First-principles data

## pair of neutral Ne and S atoms in vacuum, energies in the center-of-mass system, collision at zero impact parameter, lowest state found
scalar-relativistic Hartree-Fock results
remark: not checked against measurements
minimum internuclear distance at a collision energy of 1000 eV: 0.3585 angstrom
minimum internuclear distance at a collision energy of 3000 eV: 0.2202 angstrom

## pair of neutral Zn and Se atoms in vacuum, energies in the center-of-mass system, collision at zero impact parameter, lowest state found
scalar-relativistic PBE0 results
remark: not checked against measurements
minimum internuclear distance at a collision energy of 1 eV: 1.762 angstrom
minimum internuclear distance at a collision energy of 3 eV: 1.660 angstrom
minimum internuclear distance at a collision energy of 10 eV: 1.477 angstrom
minimum internuclear distance at a collision energy of 30 eV: 1.258 angstrom
minimum internuclear distance at a collision energy of 100 eV: 1.005 angstrom
minimum internuclear distance at a collision energy of 300 eV: 0.798 angstrom

## pair of neutral Al and Rb atoms in vacuum, energies in the center-of-mass system, collision at zero impact parameter, lowest state found
scalar-relativistic CCSD(T) results
remark: not checked against measurements
minimum internuclear distance at a collision energy of 1 eV: 2.399 angstrom
minimum internuclear distance at a collision energy of 3 eV: 2.079 angstrom
minimum internuclear distance at a collision energy of 10 eV: 1.682 angstrom
minimum internuclear distance at a collision energy of 30 eV: 1.355 angstrom
minimum internuclear distance at a collision energy of 100 eV: 1.014 angstrom
minimum internuclear distance at a collision energy of 300 eV: 0.729 angstrom

## pair of neutral He and Sb atoms in vacuum, energies in the center-of-mass system, collision at zero impact parameter, lowest state found
scalar-relativistic LDA results
remark: not checked against measurements
minimum internuclear distance at a collision energy of 1000 eV: 0.2851 angstrom
minimum internuclear distance at a collision energy of 3000 eV: 0.1623 angstrom

## pair of neutral Cl and Ge atoms in vacuum, energies in the center-of-mass system, collision at zero impact parameter, lowest state found
scalar-relativistic PBE0 results
remark: not checked against measurements
minimum internuclear distance at a collision energy of 1 eV: 1.631 angstrom
minimum internuclear distance at a collision energy of 3 eV: 1.569 angstrom
minimum internuclear distance at a collision energy of 10 eV: 1.433 angstrom
minimum internuclear distance at a collision energy of 30 eV: 1.239 angstrom
minimum internuclear distance at a collision energy of 100 eV: 0.968 angstrom
minimum internuclear distance at a collision energy of 300 eV: 0.721 angstrom

## pair of neutral Ru and Rh atoms in vacuum, energies in the center-of-mass system, collision at zero impact parameter, lowest state found
scalar-relativistic Hartree-Fock results
remark: not checked against measurements
minimum internuclear distance at a collision energy of 3 eV: 1.984 angstrom
minimum internuclear distance at a collision energy of 10 eV: 1.665 angstrom
minimum internuclear distance at a collision energy of 30 eV: 1.383 angstrom
minimum internuclear distance at a collision energy of 100 eV: 1.131 angstrom
minimum internuclear distance at a collision energy of 300 eV: 0.913 angstrom
minimum internuclear distance at a collision energy of 1000 eV: 0.691 angstrom

## an isolated pair of neutral Na atoms, lowest electronic state found, head-on collision, by centre-of-mass energy
scalar-relativistic LDA results
remark: not checked against measurements
minimum internuclear distance at a collision energy of 1000 eV: 0.3267 angstrom
minimum internuclear distance at a collision energy of 3000 eV: 0.1951 angstrom

## pair of neutral Ti and Nb atoms in vacuum, energies in the center-of-mass system, collision at zero impact parameter, lowest state found
scalar-relativistic MP2 results
remark: not checked against measurements
minimum internuclear distance at a collision energy of 100 eV: 1.011 angstrom
minimum internuclear distance at a collision energy of 1000 eV: 0.576 angstrom
minimum internuclear distance at a collision energy of 3000 eV: 0.3964 angstrom

## pair of neutral Si and Sc atoms in vacuum, energies in the center-of-mass system, collision at zero impact parameter, lowest state found
scalar-relativistic LDA results
remark: not checked against measurements
minimum internuclear distance at a collision energy of 1000 eV: 0.4338 angstrom
minimum internuclear distance at a collision energy of 3000 eV: 0.278 angstrom

## an isolated pair of neutral Tl and Bi atoms, lowest electronic state found, head-on collision, by centre-of-mass energy
scalar-relativistic r²SCAN results
remark: not checked against measurements; lacks spin-orbit coupling, which matters here
minimum internuclear distance at a collision energy of 1 eV: 2.252 angstrom
minimum internuclear distance at a collision energy of 3 eV: 2.108 angstrom
minimum internuclear distance at a collision energy of 10 eV: 1.868 angstrom
minimum internuclear distance at a collision energy of 30 eV: 1.620 angstrom
minimum internuclear distance at a collision energy of 100 eV: 1.339 angstrom

## pair of neutral F and Y atoms in vacuum, energies in the center-of-mass system, collision at zero impact parameter, lowest state found
scalar-relativistic Hartree-Fock results
remark: not checked against measurements
minimum internuclear distance at a collision energy of 1000 eV: 0.4474 angstrom
minimum internuclear distance at a collision energy of 3000 eV: 0.292 angstrom

## an isolated pair of neutral Tc and Pd atoms, lowest electronic state found, head-on collision, by centre-of-mass energy
scalar-relativistic MP2 results
remark: not checked against measurements; far from CCSD(T), as second order isn't enough
minimum internuclear distance at a collision energy of 10 eV: 1.573 angstrom

## an isolated pair of neutral B and Zn atoms, lowest electronic state found, head-on collision, by centre-of-mass energy
scalar-relativistic CCSD(T) results
remark: not checked against measurements
minimum internuclear distance at a collision energy of 1 eV: 1.700 angstrom
minimum internuclear distance at a collision energy of 3 eV: 1.512 angstrom
minimum internuclear distance at a collision energy of 10 eV: 1.232 angstrom
minimum internuclear distance at a collision energy of 30 eV: 0.966 angstrom
minimum internuclear distance at a collision energy of 100 eV: 0.705 angstrom
minimum internuclear distance at a collision energy of 300 eV: 0.517 angstrom

## pair of neutral Al and Cd atoms in vacuum, energies in the center-of-mass system, collision at zero impact parameter, lowest state found
scalar-relativistic Hartree-Fock results
remark: not checked against measurements
minimum internuclear distance at a collision energy of 1000 eV: 0.529 angstrom
minimum internuclear distance at a collision energy of 3000 eV: 0.3578 angstrom

## pair of neutral Si and Se atoms in vacuum, energies in the center-of-mass system, collision at zero impact parameter, lowest state found
scalar-relativistic CCSD(T) results
remark: not checked against measurements
minimum internuclear distance at a collision energy of 1000 eV: 0.4945 angstrom
minimum internuclear distance at a collision energy of 3000 eV: 0.3249 angstrom

## an isolated pair of neutral O and Ne atoms, lowest electronic state found, head-on collision, by centre-of-mass energy
scalar-relativistic PBE0 results
remark: not checked against measurements
minimum internuclear distance at a collision energy of 1 eV: 1.759 angstrom
minimum internuclear distance at a collision energy of 3 eV: 1.507 angstrom
minimum internuclear distance at a collision energy of 10 eV: 1.077 angstrom
minimum internuclear distance at a collision energy of 30 eV: 0.841 angstrom
minimum internuclear distance at a collision energy of 100 eV: 0.627 angstrom
minimum internuclear distance at a collision energy of 300 eV: 0.4509 angstrom